DFT results

| crystal | space group | theory | result |
|---|---|---|---|
| monoclinic BaAl2P2 | P2_1/c | r2SCAN meta-GGA | mh* (2° from c*) 0.61 m_0; mh* along b 1.3 m_0; hole effective mass at 2 degrees from the crystallographic a direction 2.3 m_0 |
| triclinic AmCl4 | P-1 | r2SCAN+rVV10 | hole effective mass at 20° from the c axis 2.9 m_0; hole mass mh at 21 degrees from [1−10] 4.8 m_0; hole mass mh at 22 degrees from [110] 6.6 m_0 |
| tetragonal SrCa4Co2N4 | P4/ncc | r2SCAN meta-GGA | hole effective mass along c 46 m_0 |
| WTe3O12 | P-1 | r2SCAN meta-GGA | hole mass mh at 20 degrees from [011] 2.8 m_0; hole mass mh at 9 degrees from [1−11] 5.0 m_0; hole effective mass mh* at 21° from the (100) normal 5.7 m_0 |